Simulation summary

PbIrF₆ in R3̄
functional: LDA+SOC
net moment: 0.0 μB per atom

TeSe₂ in C2/m, +2% uniaxial strain along [001]
functional: r2SCAN+D3(BJ)
longest distance from Se to its first shell of neighbours: 2.407 Å
mean transverse strain: -1.323 %

Cs₂SiCl₄Br₂ in I4/mmm
functional: r2SCAN
mean electron mass: 0.62 electron masses

CaO₂ (calcium peroxide) in Cmcm
functional: LDA
energy of formation: -2.3 eV per atom
measured: CaO2 (I4/mmm): formation enthalpy = -659.4 kJ/mol (298 K)